Computed values

Zr2Au2In (No. 127), r2SCAN lattice parameters and atomic positions
functional: DFT (PBEsol)
ballistic conductance per area (across the (001) plane): 0.488 ×10¹⁵ S/m²
ballistic conductance per area (across the (100) plane): 0.308 ×10¹⁵ S/m²
ballistic conductance per area (across the (110) plane): 0.296 ×10¹⁵ S/m²
ballistic conductance per area (across the (101) plane): 0.475 ×10¹⁵ S/m²
ballistic conductance per area (across the (111) plane): 0.458 ×10¹⁵ S/m²

WTe2 (tungsten ditelluride) (No. 31), r2SCAN-optimized geometry with lattice parameters a < b < c
functional: LAK
remark: without dispersion, so weakly bound layers or chains may lie too far apart; its Fermi surface is small, so slight doping could change this greatly
ballistic conductance per area (across the (001) plane): 0.0130 ×10¹⁵ S/m²
ballistic conductance per area (across the (100) plane): 0.0354 ×10¹⁵ S/m²
ballistic conductance per area (across the (010) plane): 0.0371 ×10¹⁵ S/m²
ballistic conductance per area (across the (110) plane): 0.0357 ×10¹⁵ S/m²
ballistic conductance per area (across the (101) plane): 0.0347 ×10¹⁵ S/m²
ballistic conductance per area (across the (011) plane): 0.0346 ×10¹⁵ S/m²

Pt5SiSb (No. 123), r2SCAN lattice parameters and atomic positions
functional: DFT (PBEsol)
ballistic conductance per area (across the (001) plane): 0.513 ×10¹⁵ S/m²
ballistic conductance per area (across the (100) plane): 0.363 ×10¹⁵ S/m²
ballistic conductance per area (across the (110) plane): 0.392 ×10¹⁵ S/m²
ballistic conductance per area (across the (101) plane): 0.436 ×10¹⁵ S/m²
ballistic conductance per area (across the (111) plane): 0.423 ×10¹⁵ S/m²

CsCl-type HfRu, r2SCAN lattice parameters and atomic positions
functional: LAK
ballistic conductance per area (across the (001) plane): 0.295 ×10¹⁵ S/m²
ballistic conductance per area (across the (110) plane): 0.293 ×10¹⁵ S/m²
ballistic conductance per area (across the (111) plane): 0.291 ×10¹⁵ S/m²

tetragonal yttrium dicarbide (No. 139), r2SCAN lattice parameters and atomic positions
functional: r2SCAN meta-GGA
ballistic conductance per area (across the (001) plane): 0.825 ×10¹⁵ S/m²
ballistic conductance per area (across the (100) plane): 0.658 ×10¹⁵ S/m²
ballistic conductance per area (across the (110) plane): 0.606 ×10¹⁵ S/m²
ballistic conductance per area (across the (101) plane): 0.710 ×10¹⁵ S/m²
ballistic conductance per area (across the (111) plane): 0.648 ×10¹⁵ S/m²

B19 AuCd, DFT-r2SCAN optimised structure, b0 < a0 < c0
functional: r2SCAN meta-GGA
ballistic conductance per area (across the (001) plane): 0.778 ×10¹⁵ S/m²
ballistic conductance per area (across the (100) plane): 0.815 ×10¹⁵ S/m²
ballistic conductance per area (across the (010) plane): 0.810 ×10¹⁵ S/m²
ballistic conductance per area (across the (110) plane): 0.810 ×10¹⁵ S/m²
ballistic conductance per area (across the (101) plane): 0.813 ×10¹⁵ S/m²
ballistic conductance per area (across the (011) plane): 0.791 ×10¹⁵ S/m²

SrRu2P2 (I4/mmm), r2SCAN structure
functional: LAK
ballistic conductance per area (across the (001) plane): 0.286 ×10¹⁵ S/m²
ballistic conductance per area (across the (100) plane): 0.393 ×10¹⁵ S/m²
ballistic conductance per area (across the (110) plane): 0.386 ×10¹⁵ S/m²
ballistic conductance per area (across the (101) plane): 0.391 ×10¹⁵ S/m²
ballistic conductance per area (across the (111) plane): 0.381 ×10¹⁵ S/m²

Zr3Al3C5 (P63/mmc), r2SCAN structure
functional: r2SCAN meta-GGA
ballistic conductance per area (across the (0001) plane): 0.0355 ×10¹⁵ S/m²
ballistic conductance per area (across the (10-10) plane): 0.284 ×10¹⁵ S/m²
ballistic conductance per area (across the (11-20) plane): 0.286 ×10¹⁵ S/m²
ballistic conductance per area (across the (10-11) plane): 0.283 ×10¹⁵ S/m²